{"compound": "elementary step RuO(CH2CHCH2)* + * → Ru(CH2CHCH2)* + O* on Ru(0001)", "method": "r2SCAN+rVV10//rev-vdW-DF2", "remark": "the same calculation in rev-vdW-DF2 missed its lab check", "activation energy (Ea) relative to the adsorbed reactant state [eV]": 0.43}
{"compound": "(101) face of alpha-cristobalite SiO2 carrying 4.9 hydroxyls per square nanometre as single silanols", "system": "C atom (in C8H21HfO4; bonded to 3 H and C; C-C 1.52 Å; one of 2 alike) of reacted Hf(OEt)4 (turned into C8H21HfO4 (with H from the slab, on O)), 0.61 nm⁻² coverage", "method": "PBEsol ΔSCF on r2SCAN+rVV10 geometries", "remark": "its lab check passed, but had no case like this; other products may be lower", "EB(C 1s) (adsorbate-free surface E_vac = 0, calibrated to one experimental line) [eV]": 289.73}
{"compound": "the aqueous conversion of [MnCl(OH)(H2O)4]⁺ (octahedral, quintet) to [MnCl(OH)(H2O)3]⁺ (square pyramidal, quintet)", "system": "balanced by liquid water", "method": "PBE0-D3(BJ)/SMD//B3LYP-D4 with no outer waters", "remark": "not checked against measurements", "ΔG°(25 °C) [kJ mol⁻¹]": 2.2}
{"compound": "B20 CoSi(001) / one sheet of graphene / B20 CoSi(001) junction", "system": "bottom to top, 4:15:4 surface-cell match, max strain 1.5%, close-packed rows of each layer rotated 7° then 7° from the layer below, zigzag rows for the sheet", "method": "vdW-DF-cx", "remark": "the same calculation in r2SCAN missed its lab check; an idealized interface; a lower structure may exist", "work of adhesion (between the graphene and the upper CoSi) [J/m²]": 0.48}
{"compound": "the gas-phase ligand exchange MoO2Cl2 + SiH2Cl2 → MoH(O)2Cl + SiHCl3", "method": "r2SCAN-D4//ωB97X-D3(BJ)", "remark": "not checked against measurements", "298 K reaction enthalpy [kJ mol⁻¹]": 43.8}
{"compound": "SnO2 (P42/mnm) at a substitutional Cl doping level of 8.6×10²⁰/cm³ (1.56% of O positions)", "system": "periodic doping, neutral dopants in a C2v configuration, cell held at the pristine r2SCAN size and shape, no spin-orbit interaction", "method": "LAK on r2SCAN geometries", "remark": "not checked against measurements; another form is close in energy, and other methods may prefer it", "no. of mobile electrons per dopant atom": 1}
{"compound": "bare a-InGaZnO4", "system": "C atom (bonded to 2 H, C and S) of intact adsorbed EtSH, 0.86 nm⁻² coverage", "method": "r2SCAN on r2SCAN+rVV10 geometries", "remark": "one small patch, and a learned potential made the glass; at best metastable, as a reacted form is lower", "ground-state Bader charge of C [e]": -0.13, "Bader charge of C with the core hole (hole charge included) [e]": -1.06, "screening electrons gained by the adsorbate with the core hole (Bader count, which overstates charge transfer)": 0.16}
{"compound": "amorphous oxide with a metal composition of In:Ga:Zn = 3:1:2", "system": "O atom (bonded to 4 In; 2.35 Å from the defect) at interstitial H (charge -1; as H on metal; nearest metals In at 1.8 Å, In at 2.0 Å, In at 2.8 Å, In at 3.0 Å and In at 3.4 Å)", "method": "LAK on r2SCAN geometries", "remark": "such values missed their lab check; a learned potential made the glass; usually not the lowest form at this charge; includes a lasting rearrangement of the glass", "nuclear quadrupole coupling constant C_Q of ¹⁷O [MHz]": -0.21}
{"compound": "Si(CF3)F + F channel of gas-phase Si(CF3)F2 dissociation", "method": "r2SCAN-D4//ωB97X-D3(BJ)", "remark": "not checked against measurements", "0 K bond dissociation energy [eV]": 5.31}
{"compound": "P21/c monoclinic phase of ZrO2 with Ce dopants occupying 6.25% of cation sites", "system": "coherent with the (001) plane of the polar phase at +2% biaxial strain, in its own most stable orientation, one SQS supercell (Zr30Ce2O64)", "method": "r²SCAN", "remark": "not checked against measurements", "smallest pseudocubic lattice constant [Å]": 5.193, "median of the three pseudocubic lattice parameters [Å]": 5.200, "longest pseudocubic lattice parameter [Å]": 5.411}
{"compound": "amorphous In-Ga-Zn oxide (In:Ga:Zn = 1:2:1)", "system": "O atom (bonded to 3 In and 1 Ga at 2.04 to 2.22 Å), defect-free, quenched sample 4", "method": "r2SCAN with semicore states", "remark": "such values missed their lab check; a learned potential made the glass", "nuclear quadrupole coupling constant C_Q of ¹⁷O [MHz]": 1.42}
{"compound": "fluorinated α-Al2O3(0001), with 15.3 F per nm²", "system": "ligand transfer F* + SiHCl(CH3)2 → Cl* + SiHF(CH3)2, which hands Cl to a top Al atom (originally bonded to 3 O and 3 F), 1.37 nm² cell", "method": "RPBE//r2SCAN+rVV10", "remark": "not checked against measurements; a surface atom is also pulled from its site", "reaction energy before product desorption, relative to the separated reactants [eV]": 1.51}